Rb₃Cu₂Br₅Cl₂ (I4/mmm)
functional: r²SCAN+rVV10
E_form: -1.31 eV atom⁻¹

YMg₂Au₄Zn (R3̄m)
functional: r2SCAN
E_form: -0.60 eV atom⁻¹

LaAu₅In (P4/nmm)
functional: r2SCAN
E_form: -0.57 eV atom⁻¹

Tm₂Ru₂O₇ (Fd3̄m)
functional: r2SCAN
E_form: -2.51 eV atom⁻¹

La₃RhIn₃Si₂ (P6̄2m)
functional: r2SCAN
E_form: -0.77 eV atom⁻¹

Tl₂MgBrCl₃ (Immm)
functional: r²SCAN+rVV10
E_form: -1.52 eV atom⁻¹

K₃LiNp₂Se₆ (C2/m)
functional: r²SCAN+rVV10
E_form: -1.61 eV atom⁻¹

PbBiFeTiO₆ (Imm2)
functional: r²SCAN+U
E_form: -2.03 eV atom⁻¹

Tl₃Ac₂UTe₆ (C2/m)
functional: r²SCAN+rVV10
E_form: -1.16 eV atom⁻¹

Na₂ScReO₆ (R3̄)
functional: r2SCAN
E_form: -2.40 eV atom⁻¹

Rb₂LiPuI₅ (Cmc2₁)
functional: r²SCAN+U
E_form: -1.57 eV atom⁻¹

SrAl₄Te₇ (Pmn2₁)
functional: r²SCAN+rVV10
E_form: -0.74 eV atom⁻¹

RbKCu₂F₈ (I4̄)
functional: r2SCAN
E_form: -2.14 eV atom⁻¹

K3Tl3MnBr8 (R-3m)
functional: r²SCAN+U+rVV10
E_form: -1.39 eV atom⁻¹

AgZnAl (Imm2)
functional: r2SCAN
E_form: 0.01 eV atom⁻¹

Hf₄SeS (P6̄m2)
functional: r2SCAN
E_form: -1.05 eV atom⁻¹

trirutile-type Li2MoF6 (P42/mnm)
functional: r²SCAN+U
E_form: -2.98 eV atom⁻¹

NiPt3Zn (C2/m)
functional: r2SCAN
E_form: -0.25 eV atom⁻¹

TiVInC (P-3m1)
functional: r2SCAN
E_form: -0.61 eV atom⁻¹

SrCuIrO5 (C2/c)
functional: r2SCAN
E_form: -1.38 eV atom⁻¹

AgIn₄F₁₂ (I4/mmm)
functional: r2SCAN
E_form: -2.52 eV atom⁻¹

Rb₂CeCoO₄ (I4̄)
functional: r²SCAN+U
E_form: -2.17 eV atom⁻¹

Hf₂GeAs (R3̄m)
functional: r2SCAN
E_form: -0.90 eV atom⁻¹

Sr2Pd3Si2 (C2/m)
functional: r2SCAN
E_form: -0.72 eV atom⁻¹